First-principles data

crystal  space group  system  method  result
La2PAs  P4/mmm  (110) surface, 9.1 Å film  DFT-r2SCAN  electron affinity χ 3.6 eV
Mg4Zr5  I4/mmm  neutral zirconium antisite on the magnesium site (Zr_{Mg}), 27-atom cell, Zr-rich growth conditions  DFT-PBEsol  E_f 0.1 eV